r²SCAN predicts that DySnGe (Cmcm) has a √⟨u²⟩ per Cartesian component for Dy at 298 K of 0.079 angstrom, a √⟨u²⟩ per Cartesian component for Sn at 298 K of 0.093 angstrom and a √⟨u²⟩ per Cartesian component for Ge at 298 K of 0.091 angstrom.
HSE06 gives Ba 3d5/2 in BaSi$_{4}$O$_{9}$ (P$\bar{6}$c2) a core-level binding energy referenced to the VBM of 773.86 eV.
r²SCAN+rVV10 gives Ba$_{2}$MgP$_{2}$ (Cmc2$_{1}$) an average volume per atom of 30.2 Å3/atom.
r²SCAN+U and HSE06 predicts that La$_{4}$MgMo$_{2}$O$_{12}$ (P$\bar{1}$) has a highest longitudinal-optic (LO) polar mode frequency of 737 cm-1.